Computed values

We ran DFT (PBE) on Pb3Si5C4 (P3m1) (on the lattice of Sn3Si5C4) and found that its electronic density of states near the Fermi level (within about 0.4 eV) is 0.198 states/eV per atom.

When Nb3HfO8 (Cmmm, #65) (+1.6% axial strain in the [100] direction) is calculated with DFT (PBE), the electronic density of states near the Fermi level (within about 0.4 eV) is 0.520 states/eV per atom.